r²SCAN+rVV10 run on bare InP(110), surface P atom (bonded to 3 In, and to In of the adsorbate; 0.1 Å below the adsorbate-free surface's top heavy atom) beside reacted InMe3 (split into C2H6In (on In and P) and CH3 (on P)), coverage 0.68 per nm² (remark: other products may be lower) finished: shortest P–In bond = 2.51 Å, longest P–In bond = 2.59 Å, P–In(ads) bond length = 2.78 Å